Simulation summary

[DFT (PBEsol)] In₂AlN₂As (Pm), ε_biax = +1.6% in the (010) plane, all other strains zero: nearest-neighbor distance averaged over all atoms = 2.149 Å, minimum first-shell distance around N = 1.924 Å, maximum first-shell bond length around nitrogen = 2.514 Å
[DFT (PBE)] B2 CaCd (Pm-3m), on the lattice of CaIn: nearest-neighbor distance averaged over all atoms = 3.352 Å, mean distance d_avg of the 8 nearest atoms from the Cd site = 3.352 Å
[DFT (PBE)] CoCu₅Sn₆ (R3̄), ε_biax = +3% in the (0001) plane, all other strains zero: nearest-neighbor distance averaged over all atoms = 2.600 Å, minimum first-shell distance around Cu = 2.532 Å, maximum first-shell bond length around copper = 2.835 Å
[DFT (PBEsol)] Li₄AuCuSb₂ (R3m), ε_biax = +3% in the (0001) plane, all other strains zero: nearest-neighbor distance averaged over all atoms = 2.736 Å, minimum first-shell distance around Li = 2.712 Å, maximum first-shell bond length around lithium = 3.308 Å
[r2SCAN meta-GGA] CdZnO₂ (Cm), ε_biax = -4.5% in the (001) plane, all other strains zero: nearest-neighbor distance averaged over all atoms = 1.972 Å, minimum first-shell distance around O = 1.908 Å, maximum first-shell bond length around oxygen = 2.181 Å
[DFT-LDA] SnSe₂ (Fd3̄m), in the SnS₂ lattice: nearest-neighbor distance averaged over all atoms = 2.655 Å, mean distance d_avg of the 3 nearest atoms from the Se site = 2.655 Å
[DFT (PBEsol)] Cd3Hg3S4Se2 (Cm), +1.6% uniaxial strain along [100], other dimensions held: nearest-neighbor distance averaged over all atoms = 2.567 Å, minimum first-shell distance around Se = 2.633 Å, maximum first-shell bond length around selenium = 2.663 Å
[DFT (PBEsol)] Sc3Al2InN6 (C2/m), +3% biaxial strain in the (001) plane, other dimensions held: nearest-neighbor distance averaged over all atoms = 2.129 Å, minimum first-shell distance around N = 2.031 Å, maximum first-shell bond length around nitrogen = 2.408 Å
[DFT (PBEsol)] GaAlO₃ (Cm), ε = +1.6% along [001], all other strain components zero: nearest-neighbor distance averaged over all atoms = 1.835 Å, minimum first-shell distance around Ga = 1.827 Å, maximum first-shell bond length around gallium = 2.057 Å
[DFT (PBEsol)] Li₂BiVO₆ (R3), in the Li₂BiNbO₆ lattice: nearest-neighbor distance averaged over all atoms = 1.909 Å, mean distance d_avg of the 6 nearest atoms from the V site = 1.924 Å
[DFT-LDA] GaBPSb (P3m1), ε_biax = +1.6% in the (101̄0) plane, all other strains zero: nearest-neighbor distance averaged over all atoms = 2.151 Å, minimum first-shell distance around Sb = 2.297 Å, maximum first-shell bond length around antimony = 2.310 Å
[DFT (PBE)] Ba₂InBi (Amm2), under +3.6% shear between [100] and [001]: nearest-neighbor distance averaged over all atoms = 3.421 Å, minimum first-shell distance around Bi = 3.163 Å, maximum first-shell bond length around bismuth = 3.189 Å